Computed values

Crystal  Space group  Method  Formation enthalpy [eV/atom]
Co1 Ni1 Si2 V2  P4̄m2  MACE-MPA-0 (machine-learned potential)  -0.41